DFT results

Task: estimate the HSE06 with spin-orbit coupling where it matters, averaged at 300 K, over all directions result for Cu2BeSiTe4 (I-4) (carriers: holes).
Answer: mean hole mass in HSE06 0.38 mₑ

Task: estimate the HSE06 with spin-orbit coupling where it matters, averaged at 300 K, over all directions result for HgAg₂SiSe₄ (I4̄2m).
Answer: mean hole mass in HSE06 0.88 mₑ

Task: estimate the HSE06 with spin-orbit coupling where it matters, averaged at 300 K, over all directions result for PbS₂ (lead disulfide) (I4/mcm).
Answer: mean hole mass in HSE06 0.17 mₑ

Q: What does HSE06 with spin-orbit coupling where it matters, averaged at 300 K, over all directions give for PrTlS₂ (R3̄m) (remark: without spin-orbit coupling)?
A: The mean hole mass in HSE06 is 0.33 mₑ.

Task: estimate the HSE06 with spin-orbit coupling where it matters, averaged at 300 K, over all directions result for BeGeAs2 (I-42d).
Answer: mean hole mass in HSE06 0.34 mₑ

Task: estimate the HSE06 with spin-orbit coupling where it matters, averaged at 300 K, over all directions result for chalcopyrite AgGaSe2 (I-42d).
Answer: mean hole mass in HSE06 0.53 mₑ

Task: estimate the HSE06 with spin-orbit coupling where it matters, averaged at 300 K, over all directions result for ZnAg₃F₆ (P2₁/c) (remark: without spin-orbit coupling).
Answer: mean hole mass in HSE06 26.65 mₑ

Q: What does HSE06 with spin-orbit coupling where it matters, averaged at 300 K, over all directions give for chalcopyrite AgInS2 (I-42d)?
A: The mean hole mass in HSE06 is 0.86 mₑ.

Task: estimate the HSE06 with spin-orbit coupling where it matters, averaged at 300 K, over all directions result for defect chalcopyrite Al₂HgTe₄.
Answer: mean hole mass in HSE06 0.48 mₑ

Q: What does HSE06 with spin-orbit coupling where it matters, averaged at 300 K, over all directions give for AgHoTe₂ (P4̄2₁m) (remark: without spin-orbit coupling)?
A: The mean hole mass in HSE06 is 0.41 mₑ.

Task: estimate the HSE06 with spin-orbit coupling where it matters, averaged at 300 K, over all directions result for DyAgSe2 (I41md) (remark: without spin-orbit coupling).
Answer: mean hole mass in HSE06 0.47 mₑ

Task: estimate the HSE06 with spin-orbit coupling where it matters, averaged at 300 K, over all directions result for In₂SrAs₂ (P6₃/mmc).
Answer: mean hole mass in HSE06 0.10 mₑ

Task: estimate the HSE06 with spin-orbit coupling where it matters, averaged at 300 K, over all directions result for CuLaSrSe₃ (Pnma).
Answer: mean hole mass in HSE06 0.97 mₑ

Task: estimate the HSE06 with spin-orbit coupling where it matters, averaged at 300 K, over all directions result for Cu₃SbTe₃ (R3̄).
Answer: mean hole mass in HSE06 0.41 mₑ

Task: estimate the HSE06 with spin-orbit coupling where it matters, averaged at 300 K, over all directions result for In₂AgSbTe₂ (I4̄m2).
Answer: mean hole mass in HSE06 0.42 mₑ

Experimentally, ZnO (wurtzite, P63mc) has a hole mass of 0.59 m_e (single value).
Task: estimate the HSE06 with spin-orbit coupling where it matters, averaged at 300 K, over all directions result for ZnO (F-43m).
Answer: mean hole mass in HSE06 1.59 mₑ